DFT results

| crystal | case | theory | remark | average initial-state O 1s BE shift vs. the same atoms in the defect-free cell [eV] |
|---|---|---|---|---|
| amorphous 2:3:1 indium-gallium-zinc oxide | 12 non-hydroxyl O atoms (those within 4 Å of the defect) at interstitial H (charge +1; as a hydroxyl; nearest metals Zn at 2.5 Å, Ga at 2.6 Å, In at 2.6 Å, In at 2.7 Å and In at 2.7 Å) | r²SCAN | not checked against measurements; a learned potential made the glass; without the cell's charged background, about 0.2 eV higher per unit of positive charge | 0.11 |
| amorphous In-Ga-O with In:Ga = 3:1 | 17 O atoms (those within 4 Å of the defect) at an O vacancy holding two H (charge 0; as two H on metals; the missing O was bonded to 3 In and 1 Ga; nearest metals Ga at 2.1 Å, In at 2.2 Å, In at 2.2 Å, In at 2.3 Å and In at 3.6 Å) | r²SCAN | not checked against measurements; a learned potential made the glass | 0.01 |
| amorphous In-Ga-O with In:Ga = 1:5 | 14 O atoms (those within 4 Å of the defect) at an O vacancy (charge 0; the missing O was bonded to 3 Ga; nearest metals Ga at 1.4 Å, Ga at 1.6 Å, Ga at 2.8 Å, Ga at 3.2 Å and Ga at 3.4 Å) | r²SCAN | not checked against measurements; a learned potential made the glass | -0.02 |
| amorphous 5:1:6 indium-gallium-zinc oxide | 13 O atoms (those within 4 Å of the defect) at an O vacancy (charge 0; the missing O was bonded to 2 In and 2 Zn; nearest metals In at 1.8 Å, In at 1.9 Å, Zn at 2.0 Å, Zn at 2.6 Å and Ga at 3.7 Å) | r²SCAN | not checked against measurements; a learned potential made the glass | 0.05 |
| amorphous Ga-Zn-O with Ga:Zn = 5:1 | 11 O atoms (those within 4 Å of the defect) at interstitial H (charge -1; as H on metal; nearest metals Ga at 1.6 Å, Ga at 2.3 Å, Ga at 2.8 Å, Ga at 2.9 Å and Zn at 3.0 Å) | r²SCAN | not checked against measurements; a learned potential made the glass; usually not the lowest form at this charge; without the cell's charged background, about 0.2 eV higher per unit of positive charge | -0.28 |
| amorphous 3:2:1 indium-gallium-zinc oxide | 12 O atoms (those within 4 Å of the defect) at an O vacancy (charge 0; the missing O was bonded to 1 In, 1 Ga and 2 Zn; nearest metals Ga at 1.7 Å, Zn at 2.0 Å, In at 2.4 Å, Zn at 2.5 Å and Ga at 3.2 Å) | r²SCAN | not checked against measurements; a learned potential made the glass | 0.02 |
| amorphous Ga-Zn-O with Ga:Zn = 2:1 | 14 non-hydroxyl O atoms (those within 4 Å of the defect) at interstitial H (charge +1; as a hydroxyl; nearest metals Ga at 2.3 Å, Ga at 2.6 Å, Ga at 2.7 Å, Ga at 3.1 Å and Ga at 3.3 Å) | r²SCAN | not checked against measurements; a learned potential made the glass; includes a lasting rearrangement of the glass; without the cell's charged background, about 0.2 eV higher per unit of positive charge | 0.22 |
| amorphous 1:4:1 indium-gallium-zinc oxide | 15 O atoms (those within 4 Å of the defect) at an O vacancy holding one H (charge -1; as H on metal; the missing O was bonded to 1 In, 1 Ga and 1 Zn; nearest metals Ga at 1.5 Å, In at 1.8 Å, Zn at 2.3 Å, In at 3.4 Å and Ga at 3.6 Å) | r²SCAN | not checked against measurements; a learned potential made the glass; metals trap two of the electrons, and in HSE06 such forms are almost never as stable as charge +1; without the cell's charged background, about 0.2 eV higher per unit of positive charge | -0.13 |
| amorphous 4:1:1 indium-gallium-zinc oxide | 12 O atoms (those within 4 Å of the defect) at an O vacancy (charge 0; the missing O was bonded to 2 In, 1 Ga and 1 Zn; nearest metals Zn at 1.7 Å, Ga at 2.0 Å, In at 2.4 Å, In at 2.6 Å and Ga at 3.2 Å) | r²SCAN | not checked against measurements; a learned potential made the glass | 0.01 |
| amorphous 3:1:1 indium-gallium-zinc oxide | 18 O atoms (those within 4 Å of the defect) at an O vacancy with one H 2.2 Å away (charge -1; as H on metal; the missing O was bonded to 4 In; the metals nearest to the vacant site are In at 1.8 Å, In at 2.0 Å, In at 2.4 Å, In at 2.6 Å and In at 3.7 Å) | r²SCAN | not checked against measurements; a learned potential made the glass; it may ionize in a larger cell; metals trap two of the electrons, and in HSE06 such forms are almost never as stable as charge +1; without the cell's charged background, about 0.2 eV higher per unit of positive charge | -0.10 |
| amorphous In-Zn-O with In:Zn = 1:5 | 13 O atoms (those within 4 Å of the defect) at an O vacancy (charge 0; the missing O was bonded to 2 In and 2 Zn; nearest metals In at 1.7 Å, Zn at 1.9 Å, Zn at 2.1 Å, In at 2.9 Å and Zn at 3.2 Å) | r²SCAN | not checked against measurements; a learned potential made the glass; it may ionize in a larger cell | 0.03 |
| amorphous InGaZnO4 of low density (5.53 g/cm³) | 23 O atoms (those within 4 Å of the defect) at an O vacancy holding two H (charge 0; as two H on metals; the missing O was bonded to 3 In and 1 Ga; nearest metals Ga at 1.9 Å, In at 2.3 Å, In at 2.4 Å, In at 2.8 Å and Zn at 3.3 Å) | r²SCAN | not checked against measurements; a learned potential made the glass; includes a lasting rearrangement of the glass | -0.07 |